First-principles data

Mo5B5Sb (Cmmm) was studied in r²SCAN, where its computed band gap equals 0.0 eV.
Within HSE06, ZrMo2O8 (Pmn21) is found to have a computed least direct gap of 4.78 eV.
Within r2SCAN+rVV10, K2Mg7Sn2As8 (P-4m2) is found to have an energy of formation of -0.6 eV per atom.
Rb2Ba22Si8O39 (P2/m) was studied in r²SCAN, where its density equals 5.59 g/cm³, its energy above competing phases equals 12 meV/atom and its cohesive energy equals 5.82 eV/atom.
Ca2Th2Ge3 (P213) (spin polarization neglected) was studied in r²SCAN, where its density equals 6.69 g/cm³ and its cohesive energy equals 4.71 eV/atom.
Within r²SCAN, Ba2Pt(OH)2S2 (C2/m) is found to have a net moment of 0.0 μB per atom.
YAu3Zn2 (P-3m1) was studied in PBEsol, where its energy of formation equals -0.5 eV per atom.
AgGaOS (P21/c) was studied in r²SCAN, where its computed band gap equals 1.3 eV.
CsIn4As3S2 (P-4m2) was studied in G0W0 from r2SCAN (with r2SCAN's spin-orbit coupling added), where its computed least direct gap by G0W0 with spin-orbit coupling equals 1.13 eV and its computed excess of the least direct gap over the band gap by G0W0 with spin-orbit coupling equals 0.00 eV.
Within r²SCAN, Zr2Ga3 (Fdd2) is found to have an energy of formation of -0.7 eV per atom.
Within r²SCAN, the (100) surface of Ga12O17 (P-1) is found to have an adsorption energy of NH3 on a metal or metalloid ion of -1.25 eV.
Within r²SCAN, ReAlGe (I4mm) is found to have a net moment of 0.0 μB per atom.
Within HSE06, LaScS3 (Pnma) is found to have a computed band gap of 2.8 eV.
LiAgAlBS4 (I-4) was studied in r²SCAN, where its energy above competing phases equals 39 meV/atom.
Within r2SCAN+U, Ba2CaCrO6 (Ima2) is found to have a net moment of 0.0 μB per atom.
A neutral missing Cd atom in Cd2InAsTe2 (Pmn21) (μ_Cd at the Cd-rich limit) was studied in r2SCAN+rVV10, where its defect formation energy equals 2.3 eV.
Within PBEsol, with the gap widened to HSE06's, In2TeS2 (I41md) (carriers: electrons) is found to have an electronic permittivity with the gap widened to HSE06's of 5.2 and a static permittivity with the gap widened to HSE06's of 8.1.
Within HSEsol, CaAg16In15Se16S15At (P1) is found to have a net moment of 0.0 μB per atom.
The (12-32) facet of Lu2OsAl3 (R-3m) was studied in r²SCAN, where its surface energy equals 1.7 J/m².
Within r²SCAN, Sr6Ti4IrNbV12O48 (P1) is found to have a net moment of 0.0 μB per atom.
Within PBEsol, purple plague (gold dialuminide) (Fm-3m) is found to have a computed band gap of 0.0 eV. In the lab, it shows a band gap of 0 eV (a metal, no gap).
Within a search for other structures (r2SCAN, from learned potentials' guesses), Y2Hf3 (Cmcm) is found to have a height above the crystal of the lowest other structure that a search finds of 2 meV per atom.
YSnSb4Te4 (R-3m) was studied in r²SCAN, where its density equals 5.98 g/cm³, its cohesive energy equals 3.14 eV/atom and its states at Fermi level equals 0.032 per eV per atom.
filled skutterudite BaFe4Sb12 was studied in r²SCAN, where its energy of formation equals -0.1 eV per atom.